DFT-r2SCAN predicts that Cu GB diffusion in fcc Rh (along the Σ3(111)[1-10] STGB) (remark: this method missed its lab check) has a segregation energy from its most stable site in bulk Rh (negative if bound) of -0.10 eV.